DFT results

## conversion of the ring species cyclo[C(CCHO)CCHCHCH]* to cyclo[C(CCH)CCHCHCH]* with release of O* onto Rh(211)
rev-vdW-DF2 results
remark: this method missed its lab check
E<sub>a</sub> from the adsorbed reactant: 1.32 eV

## the reaction cyclo[C(CH2CH3)CH2CH2CH2CH2CH]* → cyclo[C(CH2CH3)CH2CH2CH2CHCH]* + H* on Mo(321)
r2SCAN+rVV10//rev-vdW-DF2 results
remark: the same calculation in rev-vdW-DF2 missed its lab check
E<sub>a</sub> from the adsorbed reactant: 0.25 eV
transition-state energy relative to the gas-phase reactant: -2.02 eV

## reaction Ru(CH3NC(CH3)NCH2)(Me-amd)* → Ru(Me-amd)* + CH3NC(CH3)NCH2* on Ru(0001), Me-amd: N,N'-dimethylacetamidinate
rev-vdW-DF2 results
remark: this method missed its lab check
E<sub>a</sub> from the adsorbed reactant: 0.96 eV

## BH* → B* + H* on Ir(111)
rev-vdW-DF2 results
remark: this method missed its lab check
E<sub>a</sub> from the adsorbed reactant: 0.40 eV